[PBEsol] CoPt2TiGe2 (P-6m2, #187), at 6 gigapascals: average volume per atom = 13.8 Å³/atom
[HSE06] NiIrFeTa (Pmmm, #47): density of states N(E) averaged over approximately EF ± 0.2 eV = 0.288 states/eV per atom, near-EF spin polarization = -40.50 %, max. atomic spin moment ms = 2.783 μB
[HSEsol] S (Pnnm), at 4.5 GPa: calculated energy gap = 2.37 eV; vs measured: S (native sulfur, Fddd) at ambient pressure: band gap = 2.6 eV (approximate)
[vdW-DF3-opt1] C14H10 (P2_1, #4), at 1 gigapascals: calculated minimum direct band gap = 2.665 eV
[WC] IrBa2N6 (Fm-3m, #225): calculated energy gap = 0.00 eV
[PBEsol] Pd7Mo (I4/mmm, #139), -0.75% equibiaxial strain in (100): density of states N(E) averaged over approximately EF ± 0.2 eV = 0.916 states/eV per atom, strain energy Es = 1.388 meV/atom, direction-averaged in-plane stress σip (positive for tension) = -2.061 GPa
[SevenNet-l3i5+D3(BJ) (machine-learned potential)] Hf2Te3SeCl4 (Cm): average volume per atom = 27.1 Å³/atom
[r2SCAN] Ru4La2GeSb3 (P-4m2, #115), same cell size and shape as La2Ni4GeSb3: mean distance to the closest neighbouring atom = 2.672 Å, Ru-site bond distance averaged over the first neighbor shell = 2.529 Å
[PBEsol+SOC] Ti2Co3Ni2Al3 (P4mm): density of states N(E) averaged over approximately EF ± 0.2 eV = 0.819 states/eV per atom, max. atomic spin moment ms = 0.868 μB, largest absolute orbital contribution to an atom's magnetic moment = 0.030 μB
[r2SCAN] TaCaNO2 (P4/mmm, #123): harmonic mean of the directional hole effective masses = 0.308 m_0, Hill shear modulus = 128.2 GPa, polycrystalline Young's modulus (Hill) = 321.6 GPa, elastic stiffness c11 = 459.0 GPa, elastic stiffness c12 = 89.12 GPa
[r²SCAN-L] NbHfSi2C4 (P3m1, #156): average volume per atom = 12.7 Å³/atom
[PBEsol] Ga2Fe6N (P4/mmm, #123), +1.6% equibiaxial strain in (001): average volume per atom = 10.8 Å³/atom